Crystal & Space group & System & Functional & Result \\
\hline
orthorhombic Sn2SrNaO6 & Cmmm & - & r²SCAN & atomic volume 13.1 Å³ per atom \\
In4GaAl2P7 & R3m & -1% uniaxial strain along [0001] & GGA-PBE & hole effective mass (harmonic mean over directions) 0.238 m_e \\